When the etch step I2(g) → I (on the site's neighbour I) + I (on the site's neighbour Si), with the surface's Si-Si (the named bond) parted (the first reaction of I2 near the Si-Si chain bond of (*Si)(*SiH)SiI2; once the site has reacted with 1 HI) on (110) surface of silicon with every outermost atom terminated by a single hydrogen atom (cell area 1.25 nm²) is calculated with transition-state theory on r²SCAN+rVV10 (remark: this method missed its lab check on barriers; a barrierless path may exist; a lower path may exist; another bond may react more easily), the log₁₀ of the barrier-crossing rate (s⁻¹ per free site) from the gas phase at 25 °C and 1 Torr is -8.4, the log₁₀ of the barrier-crossing rate (s⁻¹ per free site) from the gas phase at 250 °C and 1 Torr is -3.8, the log₁₀ of the barrier-crossing rate (s⁻¹ per free site) from the gas phase at 600 °C and 1 Torr is -1.2, the common logarithm of the rate coefficient in s⁻¹ for crossing the barrier from the adsorbed state at 25 °C is -7.6, the common logarithm of the rate coefficient in s⁻¹ for crossing the barrier from the adsorbed state at 250 °C is 1.2 and the common logarithm of the rate coefficient in s⁻¹ for crossing the barrier from the adsorbed state at 600 °C is 5.9. When the reaction CoCp(CO)2 → Co(C5H5)(CO)* + CO (neutral ligand's displacement) on α-cristobalite SiO2(101) with 4.9 Q3 silanols (single Si-OH) per nm² (1.63 nm² supercell) is calculated with transition-state theory on rev-vdW-DF2//r²SCAN+rVV10 (remark: not checked against measurements; the products lie above the transition state), the log10 r (r in s⁻¹ per free site), from the gas phase at 1 Torr and 100 °C is -15.8, the log10 r (r in s⁻¹ per free site), from the gas phase at 1 Torr and 200 °C is -12.3, the log10 r (r in s⁻¹ per free site), from the gas phase at 1 Torr and 300 °C is -9.9, the log10 r (r in s⁻¹ per free site), from the gas phase at 1 Torr and 400 °C is -8.3, the log10 of the rate coefficient in s⁻¹ for crossing the barrier out of the adsorbed state at 100 °C is -11.5 and the log10 of the rate coefficient in s⁻¹ for crossing the barrier out of the adsorbed state at 200 °C is -6.2. When the ligand transfer F* + CCl4 → Cl* + CFCl3, which hands Cl to a top La atom (originally bonded to 9 F) on LaF3 (0001) surface (1.33 nm² supercell) is calculated with transition-state theory on HSE06-D3(BJ)//r²SCAN+rVV10 (remark: r2SCAN+rVV10 missed its lab check on barriers; a lower path may exist; other bonds change too), the log10 r (r in s⁻¹ per free site) from the gas phase at 1 Torr, 150 °C is -13.0, the log10 r (r in s⁻¹ per free site) from the gas phase at 1 Torr, 250 °C is -10.0, the log10 r (r in s⁻¹ per free site) from the gas phase at 1 Torr, 350 °C is -8.0, the log10 of the unimolecular rate constant in s⁻¹ at 150 °C, adsorbed state to transition state is -8.5, the log10 of the unimolecular rate constant in s⁻¹ at 250 °C, adsorbed state to transition state is -4.4 and the log10 of the unimolecular rate constant in s⁻¹ at 350 °C, adsorbed state to transition state is -1.5. We ran transition-state theory on HSE06-D3(BJ)//r²SCAN+rVV10 on the etch step (*Si)SiCl3 + Cl(g) → *Si• + SiCl4(g) (Cl• breaking the last Si-Si back bond; once the site has reacted with 2 Cl2) on Cl-terminated Si0.5Ge0.5(100)-(2×1) surface with one Cl per dimer atom (Si site starting with three Si–Cl bonds (2.05, 2.06, 2.06 Å) and one Si–Si bond (2.46 Å), 1.22 nm² periodic cell) (remark: this method missed its lab check on barriers; includes the strain of a crowded layer; one random arrangement of the alloy; semilocal DFT tends to lower or remove radicals' barriers; without the halogen atom's spin-orbit coupling) and found that its log10 r (r in s⁻¹ per free site) from the gas phase at 1 Torr, 25 °C is -0.3, its log10 r (r in s⁻¹ per free site) from the gas phase at 1 Torr, 250 °C is 1.7 and its log10 r (r in s⁻¹ per free site) from the gas phase at 1 Torr, 600 °C is 2.7. We ran transition-state theory on rev-vdW-DF2//r²SCAN+rVV10 on the reaction Si2Cl6(g) + H* → SiCl3* + SiHCl3(g) (exchange with a surface group; the two bonds swap partners) at a surface Ge atom on H-covered Ge(110) (1.36 nm² cell) (remark: not checked against measurements) and found that its log10 r (r in s⁻¹ per free site), from the gas phase at 1 Torr and 300 °C is -16.2, its log10 r (r in s⁻¹ per free site), from the gas phase at 1 Torr and 400 °C is -13.7, its log10 r (r in s⁻¹ per free site), from the gas phase at 1 Torr and 500 °C is -11.9, its log10 of the rate coefficient in s⁻¹ for crossing the barrier out of the adsorbed state at 300 °C is -6.7, its log10 of the rate coefficient in s⁻¹ for crossing the barrier out of the adsorbed state at 400 °C is -3.9 and its log10 of the rate coefficient in s⁻¹ for crossing the barrier out of the adsorbed state at 500 °C is -1.8. We ran transition-state theory on rev-vdW-DF2//r²SCAN+rVV10 on the reaction SiH4(g) + NH2* → NH(SiH3)* + H2(g) (exchange with a surface group; the two bonds swap partners) at a surface Al atom on otherwise clean AlN(10-10) (a neighbouring N bears H, 1.23 nm² cell) (remark: not checked against measurements; other bonds change too) and found that its log10 r (r in s⁻¹ per free site), from the gas phase at 1 Torr and 1100 °C is -2.0, its log10 r (r in s⁻¹ per free site), from the gas phase at 1 Torr and 1350 °C is -1.3, its log10 r (r in s⁻¹ per free site), from the gas phase at 1 Torr and 1600 °C is -0.8 and its log10 of the rate coefficient in s⁻¹ for crossing the barrier out of the adsorbed state at 1100 °C is 7.7. We ran transition-state theory on RPBE//r²SCAN+rVV10 on the reaction O-BCl2* + H2O → O-BCl(OH)* + HCl (co-reactant's ligand exchange; following O-H* + BCl3 → O-BCl2* + HCl; the grafted B is bonded to two O of the surface) on hydroxylated monoclinic HfO2(-111) surface bearing 2.3 terminal OH and 2.3 bridging OH per nm² (cell area 1.31 nm²) (remark: r2SCAN+rVV10 missed its lab check on barriers; the barrier may be largely the molecule's release from another site; the reference surface relaxed to a lower form) and found that its log10 of the barrier-crossing rate in s⁻¹ per vacant site from the gas phase at 300 °C and 1 Torr is -2.7, its log10 of the barrier-crossing rate in s⁻¹ per vacant site from the gas phase at 400 °C and 1 Torr is -1.8, its common logarithm of the rate coefficient in s⁻¹ for reaction from the adsorbed state at T = 100 °C is -2.7, its common logarithm of the rate coefficient in s⁻¹ for reaction from the adsorbed state at T = 200 °C is 0.8, its common logarithm of the rate coefficient in s⁻¹ for reaction from the adsorbed state at T = 300 °C is 3.1 and its common logarithm of the rate coefficient in s⁻¹ for reaction from the adsorbed state at T = 400 °C is 4.7. We ran transition-state theory on RPBE//r²SCAN+rVV10 on the reaction OH* + MeOH → OMe* + H2O (surface group's replacement) on hydroxylated bixbyite In2O3(111), with 3.4 bridging OH per nm² (1.78 nm² cell) (remark: not checked against measurements; the barrier may be largely the molecule's release from another site; the products lie above the transition state) and found that its log10 r (r in s⁻¹ per free site), from the gas phase at 1 Torr and 400 °C is -0.7, its log10 of the rate coefficient in s⁻¹ for crossing the barrier out of the adsorbed state at 100 °C is 4.7, its log10 of the rate coefficient in s⁻¹ for crossing the barrier out of the adsorbed state at 200 °C is 6.4, its log10 of the rate coefficient in s⁻¹ for crossing the barrier out of the adsorbed state at 300 °C is 7.5 and its log10 of the rate coefficient in s⁻¹ for crossing the barrier out of the adsorbed state at 400 °C is 8.3.